Computed values

Task: estimate the DFT (r2SCAN) result for Cu at the Mo(110)/TiN(111) coincidence interface with N-terminated TiN (one solute atom per 0.98 nm², with TiN strained 0.2% and -2.7% to fit a 14:13 surface-cell match at 0.8° rotation) (remark: not checked against measurements; an idealized interface, with no sites tried inside the TiN).
Answer: segregation energy from a substitutional site in bulk Mo (negative if bound) (most stable site) -0.37 eV